Within DFT (r2SCAN), a (111) film of Pt (about 9 Å thick, with Pd for the outermost Pt) is found to have a vacuum work function of 5.2 eV. Within PET-OMat-S (machine-learned potential), a neutral Ru vacancy in La5Ru2Au (Fmmm) (32-atom cell, from the pure elements) is found to have a defect formation energy of 1.0 eV. Within HSE06+D3(BJ), HfSe3 (P21/m) is found to have a calculated maximum gap around the Fermi energy of 0.684 eV and a calculated E_LUMO − E_HOMO of 0.684 eV. In experiments on HfSe3 (P21/m), the optical gap is 1.02 eV (ZrSe3 type, diffuse reflectance spectroscopy). Hf₂MnCo₃ (R3̄m) was studied in DFT (r2SCAN), where its density of electronic states g(E) within roughly 0.4 eV on either side of the Fermi level equals 0.763 states/eV per atom, its electron spin polarization in an energy window around EF equals -31.82 % and its highest spin magnetic moment among all atomic sites equals 2.842 Bohr magnetons. Within DFT (r2SCAN), a tin-for-antimony substitution (site 2 of 3) in La₂AuSb₄ (P4̄m2) (25% Sn doping) is found to have a density of electronic states g(E) within roughly 0.4 eV on either side of the Fermi level of 0.512 states/eV per atom. A lithium-for-zinc substitution in MgAgZn (P6̄m2) (substitution level 1/12) was studied in hybrid DFT (HSE06) (remark: doubtful: it includes the strain energy of another functional's geometry), where its substitution energy E_sub equals -0.2 eV. The (010) surface of CaCuBi (Pnma) (thickness t = 11.5 Å) was studied in PBEsol+D3(BJ), where its electron affinity χ equals 3.1 eV. Within DFT (r2SCAN), Cu₄Al₄TeSe₃S₄ (P1) is found to have a density of 4.317 g/cm³, an average nearest-neighbour interatomic distance of 2.338 angstrom, an a-axis length of 5.504 angstrom, a b of 5.504 angstrom, a cell length c of 10.85 angstrom and a mean interatomic distance between selenium and its 4 nearest neighbouring atoms of 2.411 angstrom. Within MACE-MPA-0 (machine-learned potential), Be₄Zn₃CdS₂Te₆ (Fmm2) is found to have a cell volume per atom of 25 Å³/atom. Within DFT (PBEsol), the (010) surface of MnIr₅ (Cmmm) (thickness t = 22.7 Å) is found to have a density of electronic states g(E) within roughly 0.2 eV on either side of the Fermi level of 0.945 states/eV per atom, an electron spin polarization in an energy window around EF of 20.78 % and a highest spin magnetic moment among all atomic sites of 2.269 Bohr magnetons. Within mBEEF, Ba2InO4 (I4/mmm) is found to have a density of electronic states g(E) within roughly 0.2 eV on either side of the Fermi level of 1.083 states/eV per atom. Within DFT (PBEsol), a tin-for-bismuth substitution in LiGeBiTe₃ (P3m1) (substitution level 1/4) is found to have a substitution energy E_sub of 0.1 eV.